| compound | symmetry | system | method | magnetic moment [μB per atom] |
|---|---|---|---|---|
| Au1 Co1 Cu1 | P3m1 | +3% biaxial strain in the (11-20) plane | DFT-PBEsol | 0.6 |